First-principles data

Compound; Symmetry; Method; Result; experiment
LiHf2N3; Cmcm; r2SCAN; "electron density-of-states effective mass 0.401 m_e; effective electron mass mn* in the direction of lowest mass 0.197 m_e; maximum directional electron effective mass 1.571 m_e; energy separation to the next conduction band at the CBM 1.57 eV; valence-band DOS effective mass 1.12 m_e; smallest principal effective mass of holes 0.21 m_e"; -
Zn₈I₂O₁₅; P-31m, trigonal; r2SCAN; computed band-gap energy 0.80 eV; -
Hf2SnC MAX phase; P63/mmc; r2SCAN+rVV10; magnetization M 0.00 μB/atom; -
LiNiZnGe; F-43m, cubic; r2SCAN; electron-phonon resistivity at 300 K 10.0 μΩ·cm; -
InF3; R-3c; HSE06; "computed Eg (direct) 6.32 eV; volumetric mass density 4.33 g/cm3; signed distance to the hull of all other phases (positive above) -892 meV atom⁻¹"; band gap = 8.2 eV, density = 4.39 g/cm³ (hexagonal, 298 K)
cubic SrNbO₃; -; PBE; formation energy from the elements -2.82 eV per atom; -
lithium pertechnetate; Fd-3m, cubic; r2SCAN; average volume per atom 13.4 Å³ per atom; -
LiCuZrS₃; Cmcm, orthorhombic; r2SCAN with independent particles and HSE06's gap; theoretical maximum solar cell efficiency for a film 50 nm thick 12.1 %; -